monoclinic ZrO2 (space group P21/c), Nb on Zr's site next to Sr on Zr's site, charge -2, spin 1/2, about C1 symmetry, nucleus: Nb with 7 O at 1.94 to 2.29 Å, part of the defect and with the most spin / HSE06 (remark: not checked against measurements) / CQ(⁹³Nb): -111 MHz / η: 0.68